Computed values

orthorhombic Bi<sub>2</sub>Ni<sub>3</sub>S<sub>2</sub> (space group Pmmn, #59)
functional: r²SCAN+rVV10
ρ: 8.73 g/cm³
cohesive energy: 4.03 eV atom⁻¹
Fermi-level density of states: 0.285 per eV per atom
lab value: Bi2Ni3S2 (parkerite, Pmc21): density = 8.4 g/cm³